SiO2 on Si(001), Si dangling bond (backed by three Si, a model of the Pb1 centre) near the interface, 0.6 Å into the Si from interface 2, total charge 0, reaction: Si• + H2 → Si-H + H | HSE06 (remark: one path at one site in one model; this method missed its lab check) | activation energy of the forward reaction: 1.04 eV
SiO2 on Si0.75Ge0.25(001) coherently strained to Si, Si dangling bond (backed by two Si and one Ge, a model of the Pb1 centre) near the interface, 1.0 Å into the Si0.75Ge0.25 from interface 1, total charge 0, reaction: Si• + HF → Si-F + H | r2SCAN+rVV10 (remark: one path at one site in one model; a route with other bond changes is lower; an end point may not be fully relaxed; more than one step, with one saddle converged; the path dips below its start; not checked against measurements) | activation energy of the forward reaction: 1.76 eV
near-interface dangling-bond defect on a Si atom bonded to three C atoms, in SiO2 on the polar (0001)/(000-1) surfaces of 4H-SiC, 0.8 Å into the 4H-SiC from interface 1, the Si face, (0001), of 4H-SiC against SiO2, total charge 0, reaction: Si-Cl + H2O → Si-OH + HCl | r2SCAN+rVV10 (remark: one path at one site in one model; an end point may not be fully relaxed; not checked against measurements) | activation energy of the forward reaction: 1.49 eV
regular O site near the interface between amorphous InGaZnO4 and amorphous SiO2 on top of it, 1.3 Å into the amorphous InGaZnO4 from interface 1, total charge +1, reaction: O-H → H on another O, sought towards the channel's middle | HISS (remark: one path at one site in one model; may include a change elsewhere in the stack; not checked against measurements) | activation energy of the forward reaction: 0.85 eV | back-reaction barrier, Eb,rev: 0.73 eV | energy of the final state relative to the initial state: 0.12 eV
regular network Al-O bond near the interface of a-InGaZnO4 with an a-Al2O3 overlayer, 0.1 Å into the amorphous InGaZnO4 from interface 1, total charge 0, reaction: Al-O + H2 → Al-H + H-O | HISS (remark: one path at one site in one model; the bonds that change differ from those named; a doubtful saddle; no saddle lies above both ends; not checked against measurements) | activation energy of the forward reaction: 1.72 eV | back-reaction barrier, Eb,rev: 0.00 eV
an O vacancy near the interface of amorphous HfO2 on amorphous In2O3, 2.0 Å into the amorphous HfO2 from interface 1, total charge +1, reaction: H in the O vacancy → the vacancy + H on a nearby anion | r2SCAN (remark: one path at one site in one model; not checked against measurements) | activation energy of the forward reaction: 1.54 eV
a Si dangling bond (backed by two Si and one O) near the interface of Al-doped HfO2/SiO2 on Si(001), 0.5 Å into the Si from interface 1, the upper (001) face of Si against SiO2, total charge 0, reaction: Si• + H2 → Si-H + H | LC-ωPBE (remark: one path at one site in one model; the same calculation in HSE06 missed its lab check) | activation energy of the forward reaction: 0.86 eV | back-reaction barrier, Eb,rev: 0.10 eV | energy of the final state relative to the initial state: 0.76 eV
O-vacancy defect near the interface of an amorphous Al2O3 film on amorphous In3GaZn2O8, 0.6 Å into the amorphous In3GaZn2O8 from interface 2, total charge +1, reaction: H in the O vacancy → the vacancy + H on a nearby anion | HSE06 (remark: one path at one site in one model; not checked against measurements) | activation energy of the forward reaction: 1.57 eV
Si dangling bond with two N and one O back bonds near the Si(001)/Si4O5N2 interface, 1.9 Å into the amorphous Si4O5N2 from interface 1, total charge 0, reaction: Si• + HF → Si-F + H | r2SCAN+rVV10 (remark: one path at one site in one model; the bonds that change differ from those named; the released atom ends up bonded, not free; may include a change elsewhere in the stack; not checked against measurements) | activation energy of the forward reaction: 0.98 eV
a regular O atom near the interface of amorphous Al2O3 on amorphous InGa3Zn2O8, 3.9 Å into the amorphous InGa3Zn2O8 from interface 2, total charge +1, reaction: O-H → H on another O, sought towards the channel's middle | r2SCAN (remark: one path at one site in one model; not checked against measurements) | activation energy of the forward reaction: 0.18 eV | back-reaction barrier, Eb,rev: 0.85 eV | energy of the final state relative to the initial state: -0.67 eV
•Si≡Si3 defect near the Si2N2O/Si(001) interface, 1.0 Å into the Si from interface 2, total charge 0, reaction: Si-H → H in one of that atom's back bonds | r2SCAN (remark: one path at one site in one model; the same calculation in HSE06 missed its lab check) | activation energy of the forward reaction: 1.63 eV | back-reaction barrier, Eb,rev: 0.23 eV | energy of the final state relative to the initial state: 1.39 eV